## CC(O)CO adsorbed on Mo(111)
optB88-vdW//rev-vdW-DF2 results
remark: the same calculation in rev-vdW-DF2 missed its lab check
E_f [CH4(g)/H2O(g)/H2(g) reference]: 2.72 eV

## the aqueous equilibrium [NbO(OH)(H2O)4]²⁺ ⇌ [NbO(OH)2(H2O)3]⁺ + H⁺
ωB97M-V/C-PCM//B3LYP-D4 with no outer waters and a literature proton hydration energy results
remark: the same calculation in ωB97M-V/SMD missed its lab check
pKa value at 25 °C: -17.0

## NiI adsorbed on Ni-terminated δ-Ni2Si(100) (axes b < a < c)
r²SCAN+rVV10//rev-vdW-DF2 results
remark: the same calculation in rev-vdW-DF2 missed its lab check
energy of formation from Ni(s), HI(g) and H2(g): -2.23 eV

## reaction TiI4(g) + 4 SiH3N(CH3)2(g) → TiSi2(s) + 4 CH3NCH2(g) + 2 SiI2(g) + 8 H2(g)
optB88-vdW//rev-vdW-DF2 results
remark: this method missed its lab check, putting depositions too far uphill
E_elec(products) − E_elec(reactants): 8.69 eV
free energy of reaction, ΔGr, at 200 °C and a partial pressure of 1 bar for each gas: 2.21 eV
free energy of reaction, ΔGr, at 300 °C and a partial pressure of 1 bar for each gas: 1.08 eV
free energy of reaction, ΔGr, at 400 °C and a partial pressure of 1 bar for each gas: -0.07 eV

## pair of neutral Al and Br atoms in vacuum, energetically lowest electronic state obtained
scalar-relativistic r²SCAN results
HOMO eigenvalue at an interatomic distance of 1.8 Å: -5.23 eV
HOMO eigenvalue at an interatomic distance of 2 Å: -5.60 eV

## O/Ru(0001) with 1.3 O atoms nm⁻² adsorbed on the originally clean surface, reaction H2O(g) → O(surface) + H2(g), in-plane supercell area: 0.76 nm2
r²SCAN+rVV10 results
remark: this method missed its lab check
mean ΔE_rxn from zero up to this coverage: -0.79 eV

## gaseous WHF, name: fluorohydridotungsten
ωB97X-D3(BJ) results
ZPE correction: 0.192 eV

## hexagonal Zn (0001) surface [P63/mmc], outermost Zn atom of a relaxed 1×1 slab, thickness 19.7 Å, interlayer spacing 2.46 Å at the cleavage plane
DFT-r2SCAN results
outward displacement from the ideal bulk position: -0.14 Å
displacement parallel to the surface from the ideal bulk site: 0.00 Å
net Bader charge: 0.02 e
d_min(Zn-Zn): 2.608 Å